Computed values

According to r2SCAN+rVV10, the band of the C-C stretch of CH3 bonded to C (mixed with the rock of CH3 bonded to C; skeletal bend at C bonded to three C and O; the higher in wavenumber of 2 such; 2 modes per cell) at the reacting site after the step O-HfCl3* + tBuOH → O-HfCl2(OtBu)* + HCl (earlier: HfCl4 binds at O-H and loses Cl as HCl) on α-cristobalite SiO2(101) surface with 4.9 single silanol groups per nm² (1.6 nm² cell) (remark: such values missed their lab check in r2SCAN+rVV10; the product may have lower forms) has an ω_harm (intensity-weighted mean) of 1263 cm⁻¹.